Simulation summary

compound; case; functional; remark; result
non-crystalline HfO2 with 6.7 surface OH groups per square nanometer; "reaction O-H* + ZrCp(NMe2)3 → O-Zr(C5H5)(NMe2)2* + HNMe2 (ZrCp(NMe2)3 = (cyclopentadienyl)tris(dimethylamido)zirconium) at a full inhibitor layer of (dimethylamino)trimethylsilane (bound by SiMe3(NMe2) + H* → SiC3H9* + C2H7N; 2.5 per nm²), 1.19 nm² cell, gas at 10 Pa"; transition-state theory on optB88-vdW//r2SCAN+rVV10; "not checked against measurements; a surface atom is drawn up, over an unknown barrier; an unconfirmed saddle; one patch of a glass that a learned potential made; with estimated vibrations"; "Arrhenius activation energy of the reaction from the adsorbed state at 250 °C 1.98 eV; log10 of the forward rate constant from the adsorbed state (s⁻¹) at 250 °C -9.4; base-10 logarithm of the reverse rate coefficient in s⁻¹ at 250 °C 4.6; base-10 logarithm of the reactive sticking coefficient, 250 °C -19.0"
clean TiN(100) surface; "reaction [C3H7Cl2Si]* + MoCl5 → Cl* + [C3H7Cl2Si]MoCl4* at a full inhibitor layer of trichloro(propyl)silane (bound by Si(nPr)Cl3 → SiC3H7Cl2* + Cl*; 1.7 per nm²), 1.78 nm² cell, gas at 10 Pa"; transition-state theory on optB88-vdW//r2SCAN+rVV10; "not checked against measurements; from a constrained structure, not a true saddle; in the adsorbed product the ligand only bridges to the surface; no saddle was found; the product can fall back, so it assumes a further step that takes 1 s; with estimated vibrations"; "log10 of the net rate per site in s⁻¹ at 250 °C, for this reaction in the absence of competing ones -3.3; log10 of the net rate per site in s⁻¹ at 400 °C, for this reaction in the absence of competing ones -2.5; log10 of the net rate per site in s⁻¹ at 550 °C, for this reaction in the absence of competing ones -2.1"